First-principles data

formula & case & method & Voronoi spin population of the atom [electrons] & N$_s$↑ − N$_s$↓ in the atom's PAW sphere [electrons] & net p-electron spin within the atom's projector augmented-wave sphere [electrons] & d-orbital spin population in the atom's PAW sphere [electrons] \\
\hline
silicon & C-H pair ($\mathrm{C_{i}}$–$\mathrm{H_{i}}$), charge 0, spin 1/2, about C1 symmetry, nucleus: Si with 4 Si at 2.37 to 2.44 Å, 3.34 Å from the atom with the most spin & HSE06 hybrid DFT & 0.040 & 0.006 & -0.003 & 0.006 \\